crystal; space group; method; enthalpy of formation [eV atom⁻¹]; expt.
NiPd₂Si₆; Immm; SevenNet-l3i5 (machine-learned potential); -0.29; -
delta-MoN; P6₃mc; optB88-vdW; -0.81; MoN (phase not stated): formation enthalpy = -17 kcal/mol